Compound	Symmetry	System	Theory	Result
Sc5Sb2	Cmcm	-	r2SCAN+rVV10	formation enthalpy -0.76 eV per atom
ordered CuInSe1.5S0.5	No. 5	-	r2SCAN+rVV10	rigidity modulus 24 GPa; Young's modulus 64 GPa
ordered AgGaSe1.5S0.5	No. 5	Zn interstitial	the study of a defect (r2SCAN, against HSE06's band edges)	formation energy of the defect with the Fermi level at mid-gap, under growth conditions that favour it 2.10 eV; ΔEf of the interstitial (EF at mid-gap, μ of the pure element) 0.93 eV
Bi11In20GaSe48	F222	-	HSEsol	theoretical band-gap energy 1.54 eV